First-principles data

With r²SCAN, we obtain for PtPd2MgB (P4/mmm, no. 123) an absorption cross section per unit volume of a small sphere in water from 400 to 700 nm of 19 μm²/μm³ and an absorption cross section per unit volume of a small sphere in water from 700 to 1350 nm of 5.7 μm²/μm³. Calculations on Au3PdLa3 (Imm2, no. 44) with r²SCAN yield an absorption cross section per unit volume of a small sphere in water from 400 to 700 nm of 24 μm²/μm³ and an absorption cross section per unit volume of a small sphere in water from 700 to 1350 nm of 6.1 μm²/μm³. Calculations on ZnRh4Ni4 (I4/mmm, no. 139) with r²SCAN yield an absorption cross section per unit volume of a small sphere in water from 400 to 700 nm of 12 μm²/μm³ and an absorption cross section per unit volume of a small sphere in water from 700 to 1350 nm of 2.7 μm²/μm³. Calculations on SnBaAs (P4/nmm, no. 129) with r2SCAN+rVV10 yield an absorption cross section per unit volume of a small sphere in water from 400 to 700 nm of 21 μm²/μm³ and an absorption cross section per unit volume of a small sphere in water from 700 to 1350 nm of 11 μm²/μm³. Calculations on Rh2La2Sb (Immm, no. 71) with r²SCAN yield an absorption cross section per unit volume of a small sphere in water from 400 to 700 nm of 12 μm²/μm³ and an absorption cross section per unit volume of a small sphere in water from 700 to 1350 nm of 5.8 μm²/μm³. Calculations on Pt4CuSe8 (F-43m, no. 216) with r²SCAN yield an absorption cross section per unit volume of a small sphere in water from 400 to 700 nm of 13 μm²/μm³ and an absorption cross section per unit volume of a small sphere in water from 700 to 1350 nm of 3.2 μm²/μm³. With r²SCAN, we obtain for Ga4Ag5Ba2 (Fmmm, no. 69) an absorption cross section per unit volume of a small sphere in water from 400 to 700 nm of 20 μm²/μm³ and an absorption cross section per unit volume of a small sphere in water from 700 to 1350 nm of 4.7 μm²/μm³. Calculations on VCr3 (Cmcm) with r²SCAN yield an absorption cross section per unit volume of a small sphere in water from 400 to 700 nm of 7.2 μm²/μm³ and an absorption cross section per unit volume of a small sphere in water from 700 to 1350 nm of 4.7 μm²/μm³. With r²SCAN, we obtain for Mo6HgS8 (R-3, no. 148) an absorption cross section per unit volume of a small sphere in water from 400 to 700 nm of 10 μm²/μm³ and an absorption cross section per unit volume of a small sphere in water from 700 to 1350 nm of 3.4 μm²/μm³. Calculations on V5Sb (Cmmm, no. 65) with r²SCAN yield an absorption cross section per unit volume of a small sphere in water from 400 to 700 nm of 9.5 μm²/μm³ and an absorption cross section per unit volume of a small sphere in water from 700 to 1350 nm of 4.3 μm²/μm³. With r²SCAN, we obtain for MoTiC2 (R3m, no. 160) an absorption cross section per unit volume of a small sphere in water from 400 to 700 nm of 7.6 μm²/μm³ and an absorption cross section per unit volume of a small sphere in water from 700 to 1350 nm of 0.94 μm²/μm³. With r²SCAN, we obtain for Zn2Mg5Sr (Immm, no. 71) an absorption cross section per unit volume of a small sphere in water from 400 to 700 nm of 14 μm²/μm³ and an absorption cross section per unit volume of a small sphere in water from 700 to 1350 nm of 3.8 μm²/μm³. With r²SCAN, we obtain for Sn3Pt4MgSr2 (P-4m2, no. 115) an absorption cross section per unit volume of a small sphere in water from 400 to 700 nm of 28 μm²/μm³ and an absorption cross section per unit volume of a small sphere in water from 700 to 1350 nm of 6.5 μm²/μm³. Calculations on Ag2Au3Ge (Cmmm) with r²SCAN yield an absorption cross section per unit volume of a small sphere in water from 400 to 700 nm of 19 μm²/μm³ and an absorption cross section per unit volume of a small sphere in water from 700 to 1350 nm of 3.0 μm²/μm³. Calculations on YBiTe (I4/mmm) with r2SCAN+rVV10 yield an absorption cross section per unit volume of a small sphere in water from 400 to 700 nm of 15 μm²/μm³ and an absorption cross section per unit volume of a small sphere in water from 700 to 1350 nm of 9.3 μm²/μm³. Calculations on ZnPtPdTi (F-43m, no. 216) with r²SCAN yield an absorption cross section per unit volume of a small sphere in water from 400 to 700 nm of 15 μm²/μm³ and an absorption cross section per unit volume of a small sphere in water from 700 to 1350 nm of 6.6 μm²/μm³. With r²SCAN, we obtain for SrMg3In4 (P4/mmm) an absorption cross section per unit volume of a small sphere in water from 400 to 700 nm of 13 μm²/μm³ and an absorption cross section per unit volume of a small sphere in water from 700 to 1350 nm of 1.8 μm²/μm³. Calculations on Ca2Au3Zn4Ge (P-4m2) with r²SCAN yield an absorption cross section per unit volume of a small sphere in water from 400 to 700 nm of 20 μm²/μm³ and an absorption cross section per unit volume of a small sphere in water from 700 to 1350 nm of 3.9 μm²/μm³. With r²SCAN, we obtain for NaZn13-type Cu13Ba an absorption cross section per unit volume of a small sphere in water from 400 to 700 nm of 22 μm²/μm³ and an absorption cross section per unit volume of a small sphere in water from 700 to 1350 nm of 4.1 μm²/μm³. Calculations on Pd2SrGe (R-3m, no. 166) with r²SCAN yield an absorption cross section per unit volume of a small sphere in water from 400 to 700 nm of 37 μm²/μm³ and an absorption cross section per unit volume of a small sphere in water from 700 to 1350 nm of 2.8 μm²/μm³. Calculations on CdRh3Zr2 (P-3m1, no. 164) with r²SCAN yield an absorption cross section per unit volume of a small sphere in water from 400 to 700 nm of 12 μm²/μm³ and an absorption cross section per unit volume of a small sphere in water from 700 to 1350 nm of 6.4 μm²/μm³. With r²SCAN, we obtain for ZnIrMg2 (Pmmn, no. 59) an absorption cross section per unit volume of a small sphere in water from 400 to 700 nm of 18 μm²/μm³ and an absorption cross section per unit volume of a small sphere in water from 700 to 1350 nm of 4.8 μm²/μm³. Calculations on MgAg2TeS4 (Imma, no. 74) with r²SCAN yield an absorption cross section per unit volume of a small sphere in water from 400 to 700 nm of 13 μm²/μm³ and an absorption cross section per unit volume of a small sphere in water from 700 to 1350 nm of 2.8 μm²/μm³. With r²SCAN, we obtain for LuPd2Ge (Pnma) an absorption cross section per unit volume of a small sphere in water from 400 to 700 nm of 16 μm²/μm³ and an absorption cross section per unit volume of a small sphere in water from 700 to 1350 nm of 4.9 μm²/μm³.